First-principles data

Pd4S (P-421c)
functional: r²SCAN+SOC
DOS within ~0.4 eV of EF: 0.552 states/eV per atom

rutile VO2 (P42/mnm), Sb_V, 1-in-8 replacement
functional: DFT (LDA)
DOS within ~0.4 eV of EF: 0.557 states/eV per atom

HfNbCN (R3m), neutral V_N, cell size N_atoms = 28
functional: DFT (r2SCAN)
DOS within ~0.4 eV of EF: 0.339 states/eV per atom

Ga4PbSi (R3m)
functional: LAK
DOS within ~0.4 eV of EF: 0.381 states/eV per atom

Ta2VC3 (I4/mmm)
functional: DFT-PBEsol
DOS within ~0.4 eV of EF: 0.416 states/eV per atom

C49-TiSi2, neutral V_Ti, cell size N_atoms = 30
functional: DFT-PBE
DOS within ~0.4 eV of EF: 0.281 states/eV per atom

W4Mo (C2/m)
functional: DFT-PBEsol
DOS within ~0.4 eV of EF: 0.518 states/eV per atom

HfTi4N5 (C2/m), S substituting for N (next to 1 Hf and 5 Ti), 1 in 15
functional: DFT-PBEsol
DOS within ~0.4 eV of EF: 0.411 states/eV per atom

CsCl-type CoSi (Pm-3m), Pt_Co, 25% Pt doping
functional: DFT (r2SCAN)
remark: doubtful
DOS within ~0.4 eV of EF: 0.531 states/eV per atom
electron spin polarization in an energy window around EF: -50.16 %

ordered Hf0.25Zr0.75N (Pm-3m), Nb_Hf, 1-in-4 replacement
functional: DFT-PBEsol
DOS within ~0.4 eV of EF: 0.298 states/eV per atom

Au
functional: DFT-PBE
remark: doubtful: the k-mesh, or the interpolation on it, may be too coarse
DOS within ~0.4 eV of EF: 0.343 states/eV per atom

1T-TaSe2 (P-3m1), P substituting for Se, under -2.25% of biaxial strain in the (0001) plane, 25% P
functional: r²SCAN+rVV10
DOS within ~0.4 eV of EF: 0.374 states/eV per atom

FePdSi4 (R-3m)
functional: WC
DOS within ~0.4 eV of EF: 0.365 states/eV per atom

Al3S4 (Fd-3m), neutral S vacancy, 56-atom cell
functional: revPBE+D3(BJ)
DOS within ~0.4 eV of EF: 0.194 states/eV per atom

CuRh (P4/mmm)
functional: DFT-PBEsol
remark: doubtful
DOS within ~0.4 eV of EF: 1.438 states/eV per atom

Zr2Fe (I4/mcm)
functional: DFT (LDA)
DOS within ~0.4 eV of EF: 1.100 states/eV per atom